CuPSe3 (P-31m)
functional: r2SCAN
enthalpy of formation: -0.13 eV atom⁻¹

Pb2InSe2I (P3m1, #156)
functional: r²SCAN+rVV10
enthalpy of formation: -0.59 eV atom⁻¹